{"compound": "BaPb2Bi2 intermetallic", "space_group": "R-3m", "system": "gap: HSE06", "method": "an index that was given by hand", "remark": "with an index that was given by hand", "best focus (BF) difference between two pitches on the photomask [nm]": 15.7, "absorber thickness for OD = 3 at λ = 193 nm [nm]": 80, "dense L/S contrast of the mask [%]": 94.8, "film refractive index at 193 nm": 0.87, "film k at 193 nm": 1.43}
{"compound": "Ag2SnTe2Se", "space_group": "Cmc21", "system": "gap: HSE06", "method": "Meep, on r²SCAN with the gap of HSE06", "best focus (BF) difference between two pitches on the photomask [nm]": 6.4, "dense L/S contrast of the mask [%]": 96.0}
{"compound": "Zr6CN3", "space_group": "R3", "system": "gap: HSE06", "method": "Meep, on r²SCAN", "best focus (BF) difference between two pitches on the photomask [nm]": 6.1, "dense L/S contrast of the mask [%]": 96.4}
{"compound": "Na2AuSn3 intermetallic", "space_group": "P6_3/mmc", "system": "gap: HSE06", "method": "an index that was given by hand", "remark": "with an index that was given by hand", "best focus (BF) difference between two pitches on the photomask [nm]": 16.6, "absorber thickness for OD = 3 at λ = 193 nm [nm]": 52, "dense L/S contrast of the mask [%]": 92.5, "film refractive index at 193 nm": 0.68, "film k at 193 nm": 2.21}